Task: estimate the G₀W₀@r2SCAN (with r2SCAN's spin-orbit coupling added) result for orthorhombic Sb2Te3 [#62].
Answer: calculated direct QP gap (G₀W₀+SOC) 0.77 eV and calculated minimum direct gap minus fundamental gap from G0W0 with spin-orbit coupling 0.04 eV

Task: estimate the G₀W₀@r2SCAN (with r2SCAN's spin-orbit coupling added) result for Be2GaAl5Si2N10 [P21].
Answer: calculated direct QP gap (G₀W₀+SOC) 6.65 eV

Task: estimate the G₀W₀@r2SCAN (with r2SCAN's spin-orbit coupling added) result for Rb2YSbSe2S2 [R-3m].
Answer: calculated direct QP gap (G₀W₀+SOC) 2.30 eV and calculated minimum direct gap minus fundamental gap from G0W0 with spin-orbit coupling 0.67 eV

Task: estimate the G₀W₀@r2SCAN result for forsterite (Mg2SiO4) [#62].
Answer: calculated direct QP gap (G₀W₀+SOC) 8.40 eV and calculated minimum direct gap minus fundamental gap from G0W0 with spin-orbit coupling 0.00 eV

Q: What does G₀W₀@r2SCAN (with r2SCAN's spin-orbit coupling added) give for monoclinic Bi3SbTe6 [#11]?
A: The calculated direct QP gap (G₀W₀+SOC) is 0.64 eV and the calculated minimum direct gap minus fundamental gap from G0W0 with spin-orbit coupling is 0.03 eV.

Task: estimate the G₀W₀@r2SCAN (with r2SCAN's spin-orbit coupling added) result for tetragonal InAlSb2 [#115].
Answer: calculated direct QP gap (G₀W₀+SOC) 1.17 eV and calculated minimum direct gap minus fundamental gap from G0W0 with spin-orbit coupling 0.00 eV

Q: What does G₀W₀@r2SCAN (with r2SCAN's spin-orbit coupling added) give for SbBr3Cl6 [P-1]?
A: The calculated direct QP gap (G₀W₀+SOC) is 3.51 eV and the calculated minimum direct gap minus fundamental gap from G0W0 with spin-orbit coupling is 0.02 eV.

Q: What does G₀W₀@r2SCAN (with r2SCAN's spin-orbit coupling added) give for monoclinic InSe [#12]?
A: The calculated direct QP gap (G₀W₀+SOC) is 2.04 eV and the calculated minimum direct gap minus fundamental gap from G0W0 with spin-orbit coupling is 0.33 eV.

Task: estimate the G₀W₀@r2SCAN result for triclinic MgBeAl4Si2N8 [#1].
Answer: calculated direct QP gap (G₀W₀+SOC) 6.77 eV and calculated minimum direct gap minus fundamental gap from G0W0 with spin-orbit coupling 0.11 eV

Task: estimate the G₀W₀@r2SCAN (with r2SCAN's spin-orbit coupling added) result for IrSbTe [P213].
Answer: calculated direct QP gap (G₀W₀+SOC) 1.47 eV and calculated minimum direct gap minus fundamental gap from G0W0 with spin-orbit coupling 0.41 eV

Task: estimate the G₀W₀@r2SCAN result for orthorhombic MgSiN2 [#33].
Answer: calculated direct QP gap (G₀W₀+SOC) 6.75 eV and calculated minimum direct gap minus fundamental gap from G0W0 with spin-orbit coupling 0.45 eV

Task: estimate the G₀W₀@r2SCAN (with r2SCAN's spin-orbit coupling added) result for Lu3Sc2Al3O12 [Ia-3d].
Answer: calculated direct QP gap (G₀W₀+SOC) 7.24 eV and calculated minimum direct gap minus fundamental gap from G0W0 with spin-orbit coupling 0.13 eV

Q: What does G₀W₀@r2SCAN (with r2SCAN's spin-orbit coupling added) give for AsSe2 [P21]?
A: The calculated direct QP gap (G₀W₀+SOC) is 1.45 eV and the calculated minimum direct gap minus fundamental gap from G0W0 with spin-orbit coupling is 0.25 eV.

Task: estimate the G₀W₀@r2SCAN result for monoclinic LiMg2Si4N7 [#4].
Answer: calculated direct QP gap (G₀W₀+SOC) 7.16 eV and calculated minimum direct gap minus fundamental gap from G0W0 with spin-orbit coupling 0.53 eV

Q: What does G₀W₀@r2SCAN (with r2SCAN's spin-orbit coupling added) give for monoclinic In2Se2S [#9]?
A: The calculated direct QP gap (G₀W₀+SOC) is 2.15 eV and the calculated minimum direct gap minus fundamental gap from G0W0 with spin-orbit coupling is 0.00 eV.

Task: estimate the G₀W₀@r2SCAN result for cubic Mg3Sc2Si3O12 [#230].
Answer: calculated direct QP gap (G₀W₀+SOC) 7.73 eV and calculated minimum direct gap minus fundamental gap from G0W0 with spin-orbit coupling 0.00 eV